alpha-thorium(IV) chloride(110) surface, 9.1 Å film / DFT (PBEsol) / electron affinity: 4.28 eV
α-Sr2VO4 in I4/mmm, (100) surface, 3.8 Å film / hybrid DFT (HSE06) (remark: doubtful) / electron affinity: 1.44 eV
AcAt₃, slab model of the (0001) surface, about 12 Å thick, with I for the outermost At / DFT (r2SCAN) / electron affinity: 2.97 eV
Rb2KCoH6 in Fm-3m, (110) surface, 8.8 Å film / DFT (r2SCAN) / electron affinity: 1.45 eV
Cu₂ZnSiSSe₃(010) surface in Cm, #8, 3.8 Å film / HSEsol / electron affinity: 3.24 eV
ordered Sn₀.₈Ge₀.₂Te(100) surface in I4, #79, 19.7 Å film / HSE12 / electron affinity: 3.50 eV
Ba₂SrS₃(010) surface in Immm, #71, 9.3 Å film / hybrid DFT (HSE06) / electron affinity: 1.68 eV
MgAg₂GeTe₄(100) surface in I4̄2m, #121, 9.5 Å film / DFT (r2SCAN) / electron affinity: 4.87 eV